DFT results

Crystal & Space group & Functional & Remark & Result \\
\hline
α-TiPt & - & r2SCAN & - & Curie Weiss temperature 58 K \\
Hf$_2$Mn$_3$Ge & No. 166 & r2SCAN & - & Curie Weiss temperature -1200 K \\
Y2VGa6 & P-3m1 & r2SCAN & - & Curie Weiss temperature -268 K \\
SrEu$_2$I$_6$ & No. 162 & r²SCAN+U & - & Curie Weiss temperature 2.3 K \\
La$_3$Cr$_2$C$_6$ & No. 176 & r2SCAN & With all its spins parallel, the crystal lies 107 meV per spin above this order in r2SCAN, which is far more than in the model. So its spins don't follow the model, and none of these values can be relied on & Curie Weiss temperature -380 K \\
VPt6Zn & P4/mmm & r2SCAN & - & Curie Weiss temperature 244 K \\
CaScAs & No. 129 & r2SCAN & With all its spins parallel, the crystal lies 9.7 meV per spin above this order in r2SCAN, which is far more than in the model. So its spins don't follow the model, and none of these values can be relied on & Curie Weiss temperature 113 K \\
ordered Hf$_2$FeAs$_{0.5}$P$_{0.5}$ & No. 6 & r2SCAN & - & Curie Weiss temperature 215 K \\
Cr2GeC & R-3m & r2SCAN & With all its spins parallel, the crystal lies 30 meV per spin above this order in r2SCAN, which is far more than in the model. So its spins don't follow the model, and none of these values can be relied on & Curie Weiss temperature 1330 K \\
EuCuGa3 & I4mm & r²SCAN+U & - & Curie Weiss temperature -31 K \\
LaCoGaN & P4/nmm & r2SCAN & The state that began with all its spins parallel has lost its moments, and lies 1.1 meV per spin above this order in r2SCAN, which is far less than parallel spins do in the model. So its spins don't follow the model, and none of these values can be relied on & Curie Weiss temperature -270 K \\
ScZr$_3$Co$_2$ & No. 26 & r2SCAN & - & Curie Weiss temperature 47 K; magnon bandwidth 435 meV; fastest magnon speed 83 km/s; slowest magnon speed 42 km/s \\